Computed values

Within BEEF-vdW, a (110) surface slab of MgPdAuZn (thickness ≈ 13 Å, Cu substituted for the outermost Au) is found to have a DOS within ~0.2 eV of E_F of 0.392 states/eV per atom.
Within r²SCAN, a V_{Hf}^{0} center in rhombohedral HfSeH2 [R3m, rhombohedral] (supercell size: 32 atoms, reference: pure elements) is found to have an energy of formation of 6.53 eV.
Within r²SCAN, trigonal AuNiBi2(10-10) [P-3m1, trigonal] (t_film = 15.0 Å) (remark: doubtful) is found to have a DOS within ~0.2 eV of E_F of 0.466 states/eV per atom.
Within r²SCAN, a Ga_{Ge} center in tetragonal LaTaGe [P4/nmm, tetragonal] (substitution level 1/8) is found to have a substitution energy of 0.86 eV.